Task: estimate the r²SCAN+rVV10 result for the band of the bend of CH bonded to two C and Ru (the 3rd highest in wavenumber of 3 such; 5 modes per cell) at the reacting site before the step O-Ru(EtCp)* + N2H4 → O-Ru(NHNH2)* + EtCpH (earlier: Ru(EtCp)(dmpd) binds at O-H and loses dmpd as Hdmpd; dmpd = 2,4-dimethylpentadienyl) on α-cristobalite SiO2(101) with 4.9 single silanols per nm² (1.6 nm² cell).
Answer: fraction of the band's vibrational character from the assigned motion 77 %